elemental ruthenium (Ru) [No. 194], substitutional-interstitial Al-C pair (Al on the Ru site), 96-site supercell, 3.33 Å apart, sharing 3 host neighbours, C beside 6 Ru by r2SCAN => minimum C-Ru distance 1.99 angstrom
interstitial C at the Σ3 (112)[1-10] symmetric tilt grain boundary in CsCl-type RuAl, 1.15 solute atoms per nm² by r2SCAN => minimum C-Ru distance 1.95 angstrom, minimum C-Al distance 2.02 angstrom, QTAIM (Bader) atomic charge of the C solute -1.52 e, Δδ$_{n}$ (normal expansion, relative to clean GB) 0.07 angstrom